First-principles data

InMe3 adsorbed on bare β-Si3N4(0001), coverage 0.67 per nm², reacted: split into In (on N) and 3 × CH3 (on Si), 3 In-C bonds opened | HSE06-D3//r2SCAN+rVV10 (remark: not checked against measurements; the surface is metastable, as it has a lower form; other products may be lower) | reactive adsorption energy from the gas (negative if exothermic) -7.66 eV